Task: estimate the r²SCAN+rVV10 result for a 5-atom Al cluster on TiN(111) terminated by a complete F layer at the positions of the next N layer (unreacted with the surface) (remark: this method missed its lab check; a lower flat form between the capping groups may have been missed; a larger cell may hold a lower, longer shape; rests on an intact structure that is metastable against reacting with the surface; an idealized termination).
Answer: energy of the heaped or upright form relative to the flat-lying form -0.05 eV

Task: estimate the r²SCAN on r²SCAN+rVV10 geometries result for a Si atom (in SiH; bonded to H, and to 4 Ta of the surface) of reacted SiH2I2 (split into SiH (on Ta), H (on Ta) and 2 × I (on Ta)) on uncovered (110) face of tantalum (adsorbate coverage of 0.81 per nm²) (remark: other products may be lower).
Answer: initial-state Bader charge of Si (no core hole) -0.05 e, Si Bader charge (core-hole state, incl. hole charge) -0.62 e and extra electrons in the adsorbate's Bader volumes with the core hole relative to the ground state (overestimate of charge transfer) 1.24

Q: What does one-shot HSE06 on r²SCAN+rVV10 orbitals and geometries give for a substrate-free HfO2 film 6 cation layers thick, cut parallel to the (001) plane of the monoclinic P21/c crystal (2 × 1 lateral supercell, no passivation, La_Hf ×1 and F_O ×1 per 53 Å² cell, dopants in the outermost cation plane) (remark: not checked against measurements)?
A: The E_sol, La from hexagonal La2O3 and HF, monoclinic HfO2 and H2O given off is -2.844 eV per La.

Task: estimate the r2SCAN result for a Ga atom (bonded to 5 O; 3.78 Å from the defect) at an O vacancy (charge +2; the missing O was bonded to 2 In and 1 Ga; nearest metals Ga at 2.6 Å, In at 2.6 Å, In at 2.8 Å, In at 3.2 Å and In at 3.4 Å) in amorphous In-Ga oxide (In:Ga = 2:1) (remark: such values missed their lab check; a learned potential made the glass; includes a lasting rearrangement of the glass).
Answer: ⁷¹Ga QCC (C_Q) 20.8 MHz and EFG asymmetry parameter η 0.33

Task: estimate the RPBE result for aluminum on Si sites in the tetragonal WSi2(110) / Ta-terminated WC-type TaN(0001) coincidence interface (0.71 nm² of interface per solute atom, surface cell ratio 4:9, relative rotation 0.2°, residual TaN strain 3.1% / 2.3%) (remark: the same calculation in r2SCAN missed its lab check; an idealized interface, with no sites tried inside the TaN; the conductor would break within itself first).
Answer: effect of solute on work of separation, per solute atom, Rice-Wang (positive = cohesion-enhancing, negative = embrittling), WSi2-side fracture surface carrying the solute 0.06 eV

Task: estimate the TASK result for oxygen-vacancy–hydrogen complex near the interface of an amorphous Al2O3 film on amorphous SiO2 (at a depth of 2.1 Å in amorphous Al2O3 from interface 1) (remark: one site in one model; a metastable level in HSE06; the passivant doesn't stay bonded at the defect; an unsure charge correction; its depth differs with its charge; the same calculation in HSE06 missed its lab check).
Answer: trap energy ET − EV for the +3/+2 transition, with respect to the a-Al2O3 valence band 3.30 eV

Q: What does rev-vdW-DF2 give for SiCl2OCH3 adsorbed on a Si-terminated ZrSi2(021) slab (axes c < a < b)?
A: The net Bader charge of the adsorbate is -0.51 e, the adsorption-induced work function change at a coverage of one adsorbate per 0.92 nm² is -0.38 eV and the top harmonic vibrational frequency of the adsorbed species is 3034 cm^-1.

Task: estimate the TASK on r²SCAN geometries result for In2O3 (Ia-3) with B on 3.12% of the In sites (9.5×10²⁰ cm⁻³) (periodic array of neutral dopants, site beside 6 O, at the undoped r2SCAN lattice, site symmetry 1, no spin-orbit coupling) (remark: not checked against measurements; another form is close in energy, and other methods may prefer it).
Answer: shift of the lowest VBM sublevel (doped − undoped) -0.174 eV, weight of the lowest split VBM level in the spectral function 33 %, ΔE on doping of the 2nd-lowest split VBM level 0.119 eV and SW of the 2nd-lowest VBM sublevel 38 %

Task: estimate the RPBE on rescaled r²SCAN geometries result for an unsupported 0.8-nm-thick nanosheet with (100) faces, made of CuAl2 (copper dialuminide) [#140] (ordered hydrogen adsorption at 3.5 atoms/nm² on the upper face of a slab of 8 atomic planes, each side ending in Al initially 1.09 Å from the Al plane beneath, conduction along [001] at 300 K) (remark: not checked against measurements).
Answer: ballistic conductance per unit width for a Fermi level shift of -0.2 eV 7.64 G₀/nm, ballistic conductance per unit width for a Fermi level shift of -0.1 eV 7.95 G₀/nm, ballistic conductance per unit width for a Fermi level shift of +0.1 eV 7.25 G₀/nm and ballistic conductance per unit width for a Fermi level shift of +0.2 eV 7.32 G₀/nm

Q: What does r2SCAN give for the (112) APB in BAs (boron monoarsenide) [#216] (cell with two inequivalent boundaries, repeated every 30 Å) (remark: not checked against measurements; an upper limit for either boundary, as the two edges lie on different ones)?
A: The calculated decrease in band gap is 0.580 eV.

Task: estimate the r²SCAN+rVV10 result for the reaction Sn(en)* + 4 F* → Sn vacancy + SnF4(en)(g) (en = ethylenediamine) at a top Sn atom (originally bonded to 6 F) on (001) SnF4 surface (1.65 nm² surface cell) (remark: not checked against measurements).
Answer: energy change on desorption of the etch product 4.77 eV

Q: What does PBEsol on HSE06 geometries give for Hf on Al's site next to Zr on Al's site in wurtzite AlN [P63mc] (charge +1, spin 1/2, about C1 symmetry, nucleus: N with 3 Al at 1.87 to 1.89 Å and 1 Zr at 2.10 Å, 2.1 Å from the atom with the most spin)?
A: The a_iso(¹⁴N) is 8.09 MHz, the ¹⁴N anisotropic hyperfine constant b (A∥ = a + 2b) is 1.92 MHz, the ¹⁴N quadrupole coupling constant e²qQ/h is -0.91 MHz and the net spin within the atom's Voronoi cell is 0.041 electrons.

Q: What does PBE0-D3(BJ)/SMD//B3LYP-D4 with 12 explicit outer waters give for the aqueous equilibrium [Mn(C6H5O2)(H2O)4]⁺ ⇌ [Mn(C6H4O2)(H2O)4] + H⁺ (ligand, in any protonation state: catecholate) (remark: the same calculation in ωB97M-V/SMD missed its lab check; the method's mean absolute error on like measurements is 2.2 log units)?
A: The −log₁₀ Ka (T = 25 °C) is 3.6.

Q: What does HSE06 ΔSCF on r²SCAN+rVV10 geometries give for an N atom (in C4H13N2Si; bonded to 2 C and Si; accepting an H bond from O) of the adsorbed product of the step O-H* + SiH(NMe2)3 → O-SiH(NMe2)2* + HNMe2 on hydroxyl-terminated alpha-Al2O3(0001) with 5.1 terminal and 5.1 bridging OH groups per square nanometer (adsorbate coverage of 0.73 per nm²) (remark: its lab check passed, but had no case like this; the product may have lower forms)?
A: The N 1s core-level binding energy (CLBE, from the surface's pre-adsorption vacuum level, aligned to one measured peak) is 404.02 eV.

Q: What does rev-vdW-DF2//r²SCAN+rVV10 give for the etch step (*O)3Si(CH3) + HF(g) + H2O(g) → (*O)3SiF + CH4(g) + H2O(g) (HF replacing CH3, with H2O as the proton's relay) on α-cristobalite SiO2(101) with 4.9 single silanols per nm² (1.63 nm² cell) (remark: not checked against measurements)?
A: The total binding energy of the two coadsorbed reactants relative to the free molecules and surface (negative if bound) is -1.32 eV and the E(separated products) − E(separated reactants) at the best site found is -1.37 eV.

Q: What does HISS give for N on C's site near the interface of nitrided SiO2 on the polar faces of 4H-SiC (d = 1.4 Å into 4H-SiC, interface 1, 4H-SiC (0001) (Si face)/nitrided SiO2) (remark: one site in one model; the same calculation in HSE06 missed its lab check)?
A: The E(+1/-1) − EV in terms of the 4H-SiC valence band edge is 3.55 eV.

Task: estimate the r²SCAN+rVV10 result for a surface As atom (bonded to 3 In, and to Hf of the adsorbate; 0.2 Å below the adsorbate-free surface's top heavy atom) beside the adsorbed product of the step Hf(NMe2)4 → Hf(NMe2)3* + NMe2* on bare InAs(110) (coverage 0.64 per nm²) (remark: the product may have lower forms).
Answer: length of the shortest arsenic–indium bond 2.61 Å, longest As–In bond length 2.72 Å and r(As_surf–Hf_ads) 2.73 Å

Q: What does LAK on r²SCAN geometries give for an O atom (bonded to 4 In; 3.49 Å from the defect) at an O vacancy with one H 2.8 Å away (charge -1; as H on metal; the missing O was bonded to 3 In and 1 Ga; the metals nearest to the vacant site are Ga at 1.4 Å, In at 2.0 Å, In at 2.5 Å, In at 3.6 Å and Ga at 3.9 Å) in amorphous multicomponent oxide with In, Ga and Zn cations in a mole ratio of 3:1:1 (remark: such values missed their lab check; a learned potential made the glass; metals trap two of the electrons, and in HSE06 such forms are almost never as stable as charge +1)?
A: The ¹⁷O quadrupole coupling C_Q (eQV_zz/h) is -2.88 MHz.

Q: What does r2SCAN give for In_Si at the Si core of the vacancy-type Frank partial dislocation in SiC (carborundum) [#186] (4H polytype, b = 1/4[0001], line direction ⟨11-20⟩, fault plane (0001), lowest-energy core found, one defect every 12.3 Å along the line) (remark: not checked against measurements)?
A: The charge transition level ε(+1/0) at the dislocation core, relative to the bulk VBM is 0.92 eV, the charge transition level ε(0/-1) at the dislocation core, relative to the bulk VBM is 1.51 eV and the bulk defect level (0/-1) above Ev is 0.22 eV.

Q: What does LAK on r²SCAN geometries give for an In atom (neighbours O at 2.11, 2.12, 2.12, 2.22 and 2.25 Å; nearest metal Zn at 3.07 Å; 3.85 Å from the defect) at an O vacancy holding one H (charge 0; as H on metal; the missing O was bonded to 1 In and 3 Zn; nearest metals Zn at 1.7 Å, Zn at 2.0 Å, Zn at 2.2 Å, In at 2.7 Å and Zn at 3.2 Å) in a-In-Zn-O (cation ratio In:Zn = 1:5) (remark: not checked against measurements; a learned potential made the glass; the isotropic part lacks core polarization)?
A: The Fermi contact term for ¹¹⁵In is 45.1 MHz, the ¹¹⁵In hyperfine coupling tensor principal component (smallest in magnitude) is 41.5 MHz, the ¹¹⁵In hyperfine coupling tensor principal component (intermediate in magnitude) is 41.7 MHz and the ¹¹⁵In hyperfine interaction along the principal axis of strongest coupling is 52.1 MHz.

Q: What does HSE06 give for interstitial hydrogen neighboring magnesium at the hafnium position in ordered Hf0.5Zr0.5O2 [#7] (polar orthorhombic phase, Hf and Zr in alternate (001) planes, charge 0, spin 1/2, about C1 symmetry, nucleus: O with 2 Zr at 2.05 to 2.14 Å and 1 Hf at 2.15 Å, 2.78 Å from the atom with the most spin) (remark: this charge is never the stable one)?
A: The ¹⁷O Fermi contact term is -5.41 MHz, the ¹⁷O anisotropic HFCC A_aniso (A∥ = A_iso + 2A_aniso) is -4.21 MHz, the ¹⁷O quadrupole coupling constant is 2.22 MHz, the EFG asymmetry parameter η is 0.73, the net spin within the atom's Voronoi cell is 0.022 electrons and the Ns↑ − Ns↓ in the atom's PAW sphere is 0.001 electrons.

Q: What does r2SCAN give for an In atom (bonded to 6 O; 3.28 Å from the defect) at an O vacancy holding one H (charge -1; as H on metal; the missing O was bonded to 4 In; nearest metals In at 2.0 Å, In at 2.0 Å, In at 2.5 Å, In at 2.5 Å and Zn at 3.4 Å) in amorphous In-Ga-Zn oxide (In:Ga:Zn = 10:1:1) (remark: such values missed their lab check, which had only other elements; a learned potential made the glass; it may ionize in a larger cell; metals trap two of the electrons, and in HSE06 such forms are almost never as stable as charge +1)?
A: The C_Q (e²qQ/h) of ¹¹⁵In is 178 MHz and the EFG asymmetry parameter η is 0.52.

Q: What does r²SCAN+rVV10//rev-vdW-DF2 give for solid C12H24B2O4 (SMILES CC1(C)OB(B2OC(C)(C)C(C)(C)O2)OC1(C)C) (molecular crystal, space group P21/c, 2 formula units per primitive cell, an ordered model of a disordered crystal) (remark: the same calculation in rev-vdW-DF2 missed its lab check on differences between like compounds; melting and decomposition are ignored; a very soft mode may overstate the entropy and pressure)?
A: The log10 vapour pressure (Pa) at 25 °C is -2.8, the log10 vapour pressure (Pa) at 75 °C is -0.1, the log10 vapour pressure (Pa) at 125 °C is 2.0, the log10 vapour pressure (Pa) at 175 °C is 3.6 and the solid–vapour equilibrium temperature at 1 Torr is 402 K.

Q: What does HSE06//r²SCAN+rVV10 give for the removal of one surface atom as SrCl2(g) on rearranged form of hydroxylated tetragonal SrTiO3(001), SrO-ended, with OH that bridge two Sr and lattice OH, after adsorbing 6.6 HCl per nm² (1.21 nm² cell) (remark: not checked against measurements; a rebuilt layer, which a real surface needn't reach; an upper bound)?
A: The ΔE_removal at the most favorable site found, with any ligands drawn from the surface is 3.46 eV.